Computed values

Calculations on the reaction CH3CH(CH3)NCH(O)CHNCH(CH3)CH3* → iPr-dad* + O* on Ni(111) (iPr-dad: 1,4-diisopropyl-1,4-diazabutadiene) with rev-vdW-DF2 (remark: not checked against measurements) yield a reaction energy for separately adsorbed reactants and products of -1.08 eV.